1. TaNbO5 (Pmm2), Hf substituting for Ta (5-fold site), 1 in 4: DFT (PBEsol) (remark: doubtful) total magnetic moment per cell 0.013 μ_B, maximum atom-resolved spin moment 0.001 μ_B
2. MgZnO2 (P3m1), Ga substituting for Zn (site 3 of 3), 16.7% Ga: DFT-LDA (remark: doubtful) total magnetic moment per cell 0.205 μ_B, maximum atom-resolved spin moment 0.052 μ_B
3. CdZn4S4Se (Imm2, no. 44), neutral zinc vacancy defect (VZn) (site 4 of 4), 30-site supercell: DFT (PBE) (remark: doubtful: the moment doesn't fit the electron count, so bands are partly filled on this k-mesh) total magnetic moment per cell 0.633 μ_B, maximum atom-resolved spin moment 0.113 μ_B
4. HfVO4 (Pmn2_1, no. 31), antimony-on-vanadium substitution (Sb_V), substitution level 1/4: DFT (PBE) total magnetic moment per cell 4 μ_B, maximum atom-resolved spin moment 1.014 μ_B
5. SnSiO4 (P21), P substituting for O (site 1 of 4), 1 in 16: DFT (PBEsol) total magnetic moment per cell 1 μ_B, maximum atom-resolved spin moment 0.378 μ_B
6. ordered CsCl0.5Br0.5 (P4/mmm, no. 123), sulfur-on-bromine substitution (SBr), biaxial ε∥ = +1.2% on (001), doping level 1/8: PBE+D3(BJ) total magnetic moment per cell 1 μ_B, maximum atom-resolved spin moment 0.881 μ_B
7. MgCdSnSiO6 (R3, no. 146), gold-on-magnesium substitution (AuMg), substitution level 1/4: DFT-LDA total magnetic moment per cell 0.999 μ_B, maximum atom-resolved spin moment 0.490 μ_B
8. InGaAlN3 (P3m1), neutral Ga vacancy (site 1 of 2), 36-atom cell: DFT (PBEsol) (remark: doubtful: the moment doesn't fit the electron count, so bands are partly filled on this k-mesh) total magnetic moment per cell 2.186 μ_B, maximum atom-resolved spin moment 0.484 μ_B
9. pyrochlore In2Ge2O7, magnesium-on-indium substitution (MgIn), substitution level 1/8: LAK total magnetic moment per cell 0.999 μ_B, maximum atom-resolved spin moment 0.082 μ_B
10. In2Ga2As3Sb (R3m, no. 160), iron-on-gallium substitution (FeGa) (site 2 of 2), substitution level 1/8: DFT (PBE) (remark: doubtful: the moment doesn't fit the electron count, so bands are partly filled on this k-mesh) total magnetic moment per cell 3.766 μ_B, maximum atom-resolved spin moment 3.158 μ_B
11. ordered Ge0.5Si2.5N4 (Pm, no. 6), neutral silicon vacancy defect (VSi) (site 4 of 5), 28-site supercell: optB88-vdW total magnetic moment per cell 3.982 μ_B, maximum atom-resolved spin moment 0.619 μ_B
12. rutile (TiO2), tantalum-on-titanium substitution (TaTi), 25% Ta doping, -1% biaxial strain in the (001) plane: DFT-LDA (remark: doubtful) total magnetic moment per cell 0.274 μ_B, maximum atom-resolved spin moment 0.071 μ_B
13. GaAl2BAs4 (Cm, no. 8), neutral aluminum vacancy defect (VAl) (site 2 of 2), 32-site supercell: DFT-LDA (remark: doubtful: the moment doesn't fit the electron count, so bands are partly filled on this k-mesh) total magnetic moment per cell 0.815 μ_B, maximum atom-resolved spin moment 0.199 μ_B
14. SnSeO4 (Pnma, no. 62), indium-on-tin substitution (InSn), substitution level 1/4: BLYP total magnetic moment per cell 0.995 μ_B, maximum atom-resolved spin moment 0.558 μ_B
15. ordered Mg0.25Zn0.75O (P3m1, no. 156), neutral zinc vacancy defect (VZn) (site 1 of 3), 32-site supercell: DFT (PBEsol) (remark: doubtful: the moment doesn't fit the electron count, so bands are partly filled on this k-mesh) total magnetic moment per cell 1.751 μ_B, maximum atom-resolved spin moment 0.306 μ_B
16. AgCuPO4 (P21/c), neutral Cu vacancy, 28-atom cell: PBE0 total magnetic moment per cell 1 μ_B, maximum atom-resolved spin moment 0.794 μ_B
17. TiTaO4 (I4_1md, no. 109), manganese-on-titanium substitution (MnTi), 16.7% Mn doping: HSE03 total magnetic moment per cell 8.999 μ_B, maximum atom-resolved spin moment 4.138 μ_B
18. GaAl3Sb2As2 (Amm2), neutral Sb interstitial, 32-atom cell: WC (remark: doubtful) total magnetic moment per cell 0.051 μ_B, maximum atom-resolved spin moment 0.009 μ_B
19. Y2Sc3N5 (C2/m), neutral N vacancy (next to 3 Sc and 3 Y), 30-atom cell: DFT (PBEsol) (remark: doubtful) total magnetic moment per cell 0.312 μ_B, maximum atom-resolved spin moment 0.009 μ_B
20. GaAlO3, tin-on-gallium substitution (SnGa) in a sheet, substitution level 1/7: AM05 (remark: doubtful: the moment doesn't fit the electron count, so bands are partly filled on this k-mesh) total magnetic moment per cell 0.777 μ_B, maximum atom-resolved spin moment 0.174 μ_B
21. Cs2AgBiF6 (Fm-3m), Pb substituting for Ag, 1 in 4: DFT (PBEsol) (remark: doubtful) total magnetic moment per cell 0.246 μ_B, maximum atom-resolved spin moment 0.024 μ_B
22. BN (P-6m2, no. 187), carbon-on-nitrogen substitution (CN) (site 1 of 2), 7.14% C doping: DFT-LDA total magnetic moment per cell 0.917 μ_B, maximum atom-resolved spin moment 0.514 μ_B
23. MgCd2ZnSe4 (R3m, no. 160), arsenic-on-selenium substitution (AsSe) (next to 3 Cd and 1 Mg), 25% As doping: DFT (PBEsol) (remark: doubtful) total magnetic moment per cell 0.184 μ_B, maximum atom-resolved spin moment 0.074 μ_B
24. Hg6S2Se3Te (P3m1, no. 156), nitrogen-on-sulfur substitution (NS) (site 2 of 2), substitution level 1/8: PBE+D3(BJ) (remark: doubtful) total magnetic moment per cell 0.001 μ_B, maximum atom-resolved spin moment 0.000 μ_B